Simulation summary

Formula  Space group  System  Functional  Remark  Bulk modulus B0 [GPa]
Ir3Zn4  R-3m, No. 166  -  HSE06  -  171
VCu3  Fm-3m, No. 225  -  PET-OMat-S (machine-learned potential)  -  158
carbon diselenide (CSe2)  P42/mnm, No. 136  -  r2SCAN+D3(BJ)  doubtful: it relaxed to a cell whose proportions differ from the given one's by over 8%  6
strontium thioaluminate (SrAl2S4)  I422, No. 97  -  PET-MAD-S 1.6 (machine-learned potential)  -  41
Zn4TeSSe2  Cm  -  Stillinger-Weber (force field)  -  79
LaAgGa2Al  I-4m2, No. 119  -  PET-OMat-S (machine-learned potential)  -  74
CdY  Pm-3m  on the lattice of ZnY  r²SCAN  -  107
ZnTlGaSe2Te2  C2, No. 5  -  r²SCAN  -  33
C6H8N3S5Re  P-1, No. 2  -  HSE06+D3(BJ)  -  13
Ti2CrAg  P4/mmm  -  MACE-MPA-0 (machine-learned potential)  doubtful: it relaxed to a cell whose proportions differ from the given one's by over 8%  109
Mg2CuAlTe4  I-42m  -  PBEsol  -  45
FeCo4Ni2  R3m, No. 160  -  MEAM (force field)  doubtful: the cell isn't fully relaxed  219
divanadium carbide (V2C)  P-3m1, No. 164  -  PBEsol  -  235
Ga3B3As4Bi2  P3m1  -  PET-MAD-S 1.6 (machine-learned potential)  -  77
CdGeTeO6  P312, No. 149  -  PBEsol  -  131
Ta2Nb3Ag  Cmmm  -  MACE-MPA-0 (machine-learned potential)  -  152
Na2ThSb2  P-3m1, No. 164  -  PBEsol  -  37
KHgH3  Pm-3m, No. 221  -  r²SCAN  -  47
K2SnHfSe4  Imma  -  PET-OMat-S (machine-learned potential)  -  36
Ru2Ir9Co  P4/mmm, No. 123  -  PET-OMat-S (machine-learned potential)  -  306
In2Ni3As  R-3m, No. 166  -  PET-OMat-S (machine-learned potential)  -  113
Mn5B6  Cmmm, No. 65  FM  PBEsol  -  273
CdPd5AlGa  I4mm, No. 107  -  PET-OMat-S (machine-learned potential)  -  133
NiAl2B2  P4/mbm, No. 127  -  PBEsol  -  191